compound  space group  theory  result
Sc3Ir2Ag  P4/mmm  r²SCAN  average net Bader charge per Sc atom 1.60 e; average net Bader charge per Ir atom -1.84 e; average net Bader charge per Ag atom -1.13 e
Pt7AlSi2  I4/mmm  r²SCAN  bulk modulus 235 GPa
AlPt$_6$Pd$_2$  P4$_2$/mnm  r²SCAN  unscreened free-electron (Drude) plasma energy 4.92 eV; LSPR quality factor −ε′/ε″ (λ = 633 nm) 0.84; solar energy absorption of an opaque layer 25 %; VLT (10 nm film) 21 %; width of the hyperbolic region 0.00 eV; mean imaginary part of the interband dielectric function from 800 to 2500 nm 59
Fe$_2$NiI$_6$Br$_2$  P$\bar{3}$  r²SCAN+U+rVV10  effective DOS N$_v$ (T = 300 K) 7.7e+19 cm^-3; VB1–VB2 splitting in the spin channel of the VBM 0.00 eV; energy separation between the spin-up and spin-down valence-band maxima 0.24 eV
Cu$_3$NiCa$_2$  P6$_3$/mmc  r²SCAN  plasma frequency 4.23 eV; Fermi velocity v$_F$ (rms) 4.77 ×10⁵ m/s; figure of merit ρ$_{0λ}$ 14.2 ×10⁻¹⁶ Ω m²; minimum unscreened plasma frequency 4.03 eV; largest intraband plasma frequency 4.59 eV; resistivity × MFP along the best axis 12.1 ×10⁻¹⁶ Ω m²
NiScB$_4$  Pbam  r²SCAN  wavelength of the dip in reflectivity 510 nm; reflectivity at the dip wavelength 38 %
NpAgNa$_2$S$_4$  P2/m  r²SCAN  Ag-projected spin moment magnitude from a calculation with spin-orbit coupling 0.20 μB; Np-projected spin moment magnitude from a calculation with spin-orbit coupling 2.66 μB; S-projected spin moment magnitude from a calculation with spin-orbit coupling 0.17 μB
InPd$_4$Sc$_5$  P4/mmm  r²SCAN  D(E$_F$) 0.61 per eV per atom